Compound  System  Functional  Remark  ⁶⁷Zn quadrupolar coupling constant C_Q [MHz]  Quadrupolar asymmetry parameter ηQ
amorphous InGaZnO₄ with a low mass density of 4.75 g cm⁻³  Zn atom (bonded to 3 O; 2.95 Å from the defect) at an O vacancy holding one H (charge -1; as H on metal; the missing O was bonded to 3 In; nearest metals In at 2.0 Å, In at 2.6 Å, In at 2.9 Å, Zn at 3.1 Å and In at 3.6 Å)  DFT (r2SCAN)  such values missed their lab check; a learned potential made the glass; metals trap two of the electrons, and in HSE06 such forms are almost never as stable as charge +1  51.7  0.23